RuCuAl2 in P4/mmm, (110) surface, 8.6 Å film by r2SCAN → surface energy 1.80 J/m2
In2AlSb2As(010) surface in Imm2, 13.3 Å thick film by r2SCAN (remark: doubtful: it includes the strain energy of another functional's geometry) → surface energy 0.46 J/m2
MnNiP in Pnma, (010) surface, 6.9 Å film by PBE → surface energy 1.69 J/m2
fluorite-type PtAl2(111) surface, 6.8 Å thick film by PBE (remark: doubtful: it includes the strain energy of another functional's geometry) → surface energy 1.22 J/m2
Rh2O3(0001) surface in R-3c, 4.6 Å thick film by PBEsol → surface energy 1.39 J/m2
SrAl4(100) surface in I4/mmm, 11.0 Å thick film by LDA (remark: doubtful: it includes the strain energy of another functional's geometry) → surface energy 0.96 J/m2
Hf4ZrN5(010) surface in Immm, 4.5 Å thick film by r2SCAN → surface energy 1.66 J/m2
rutile TiO2 in P42/mnm, (100) surface, 13.9 Å film by MACE-MPA-0 (machine-learned potential) → surface energy 0.57 J/m2; vs measured: TiO2 (rutile, P42/mnm): mean surface energy 2.2 J/m² (calorimetry)